Calculated properties

[HSEsol] rock-salt AgF in Fm-3m: ΔHf = -0.99 eV per atom; vs measured: formation enthalpy = -202.9 kJ/mol (298 K)